{"formula": "ScTaC2", "sg": "R-3m", "case": "S substituting for C, 1 in 14", "xc": "PBE", "density of electronic states g(E) within roughly 0.4 eV on either side of the Fermi level [states/eV per atom]": 0.158}
{"formula": "FeSi-type ruthenium monosilicide", "sg": "P213", "lab value": "RuSi (phase not stated): formation enthalpy -67 kJ/mol, or -0.347 eV/atom (298 K)", "xc": "PBEsol", "ΔE_f [eV per atom]": -0.68}
{"formula": "(100) CaCdF4 surface", "sg": "Pmmn", "case": "5.8 Å film", "xc": "PBE+D3", "remark": "doubtful: it includes the strain energy of another functional's geometry", "surface energy per unit area [J m⁻²]": 0.74}
{"formula": "AuSb2", "sg": "Pa-3", "case": "(001) surface, 13.3 Å film", "xc": "PBE+D4", "work function [eV]": 4.39}
{"formula": "copper monoselenide", "sg": "P4/nmm", "case": "nanosheet, 2 layers", "xc": "PBE+D3(BJ)", "⟨d_NN⟩ [Å]": 2.429, "thickness d from the bottommost to the topmost atom [Å]": 8.547, "mean interlayer spacing ⟨d⟩ [Å]": 5.357}
{"formula": "scandium aluminate", "sg": "R3c", "xc": "PBEsol", "static ε_r": 15.2}
{"formula": "Ir2Cu", "sg": "I4/mcm", "xc": "RPBE", "remark": "doubtful: it includes the strain energy of another functional's geometry", "ΔE_f [eV per atom]": 0.47}
{"formula": "HfNi2Si2", "sg": "I4/mmm", "xc": "PBEsol", "cell parameter a [Å]": 3.711, "unit-cell parameter c [Å]": 9.611, "crystal density [g/cc]": 8.833, "⟨d_NN⟩ [Å]": 2.365, "min. internuclear distance [Å]": 2.241}
{"formula": "Cd2PCl", "sg": "P3m1", "case": "nanosheet, 1 layer", "xc": "PBE+D3(BJ)", "energy of cleavage [J m⁻²]": 0.30}
{"formula": "(010) HZO surface", "sg": "Pmmn", "case": "8.9 Å film", "xc": "PBE", "electron affinity χ [eV]": 1.99}
{"formula": "KLiTa2O6", "sg": "R3", "xc": "PBEsol", "cell parameter a [Å]": 5.542, "unit-cell parameter c [Å]": 13.89}
{"formula": "Mg5ZnO6", "sg": "C2/m", "xc": "rigid-ion Morse (force field)", "cell volume per atom [Å³ per atom]": 9.4}
{"formula": "Cu2GaAlO4", "sg": "P-6m2", "xc": "MACE-MPA-0 (machine-learned potential)", "elastic modulus C44 [GPa]": 35.00}
{"formula": "SnMgO2", "sg": "Aem2", "case": "nanosheet, 3 layers", "xc": "rev-vdW-DF2", "remark": "doubtful", "hole conductivity effective mass (directional harmonic mean) [mₑ]": 0.994}
{"formula": "NbAsI", "sg": "Cm", "xc": "MACE-MPA-0 (machine-learned potential)", "cell volume per atom [Å³ per atom]": 28.2}
{"formula": "ZnIn2S4", "sg": "P63mc", "case": "sheet, 2 layers", "xc": "r2SCAN+D3(BJ)-ATM", "remark": "doubtful", "work function [eV]": 7.06}
{"formula": "(11-20) CuNbO3 surface", "sg": "R-3c", "case": "5.1 Å film", "xc": "PBE", "remark": "doubtful: it includes the strain energy of another functional's geometry", "surface energy per unit area [J m⁻²]": 0.56}
{"formula": "Au4As5P", "sg": "Cm", "xc": "PET-OMat-S (machine-learned potential)", "G_Hill [GPa]": 20.13, "aggregate Young's modulus Y (VRH) [GPa]": 54.62, "max. Γ phonon freq. (computed cell) [cm-1]": 310.8, "mixing enthalpy with respect to C2/m Au2P3 and C2/m Au2As3 [meV atom⁻¹]": 32.39, "ν_VRH": 0.357, "polycrystalline P-wave velocity [km/s]": 3.216}
{"formula": "(110) zinc-blende gallium antimonide surface", "case": "6.6 Å film", "lab value": "ionisation energy 4.76 eV (single crystal, (110) face, photoelectric threshold)", "xc": "PBE", "IP [eV]": 4.61}
{"formula": "(001) orthorhombic nickel monosilicide surface", "sg": "Pnma", "case": "8.3 Å film", "xc": "PBEsol", "surface energy per unit area [J m⁻²]": 2.14}
{"formula": "BiSbSeTe2", "case": "nanosheet", "xc": "r2SCAN+D3(BJ)", "electron affinity χ [eV]": 4.30}
{"formula": "(11-20) SnGe3 surface", "sg": "R3m", "case": "4.2 Å film, hydrogen-capped", "xc": "PBEsol", "computed E_g [eV]": 1.62}
{"formula": "lanthanum tritelluride", "case": "selenium dopant on a tellurium site (Se_Te) (5-fold site) in a sheet, 1 in 24", "xc": "PBE", "cell parameter a [Å]": 4.419, "thickness d from the bottommost to the topmost atom [Å]": 9.554, "⟨d⟩ from the doped site to its 5 NNs [Å]": 3.201, "areal strain based on area per atom [%]": -0.487}
{"formula": "Sb2SeTe2", "sg": "R3m", "case": "nanosheet, 3 layers", "xc": "LDA", "remark": "doubtful", "IP [eV]": 5.44}
{"formula": "WMo2Si6", "sg": "C222", "xc": "PET-MAD-S 1.6 (machine-learned potential)", "cell volume per atom [Å³ per atom]": 13.3}
{"formula": "MgZnSe2", "sg": "P3m1", "case": "neutral native magnesium interstitial (Mg_i), 36-atom cell, from the pure elements", "xc": "MACE-MPA-0 (machine-learned potential)", "formation enthalpy [eV]": 0.65}
{"formula": "lithium hydroxide", "case": "neutral vacant oxygen site (Va_O) in a sheet, 24-atom cell", "xc": "revPBE", "remark": "doubtful", "IP [eV]": 4.86}
{"formula": "(001) ε-iron monosilicide surface", "sg": "P213", "case": "6.6 Å film", "xc": "r2SCAN", "remark": "doubtful: it includes the strain energy of another functional's geometry", "surface energy per unit area [J m⁻²]": 2.11}
{"formula": "(100) barium hydride chloride surface", "sg": "P4/nmm", "case": "4.3 Å film", "xc": "PBEsol", "surface energy per unit area [J m⁻²]": 0.42}
{"formula": "Ga2S2Se", "sg": "Cc", "case": "(010) surface, 9.8 Å film", "xc": "HSE06@PBE", "computed lowest direct band-gap energy E_dir [eV]": 2.519}
{"formula": "monoclinic AlGaO3", "xc": "PBE", "remark": "doubtful: it includes the strain energy of another functional's geometry", "ΔE_f [eV per atom]": -2.35}
{"formula": "(010) Ga2AlN3 surface", "sg": "Imm2", "case": "4.8 Å film", "xc": "revPBE", "electron affinity χ [eV]": 3.90}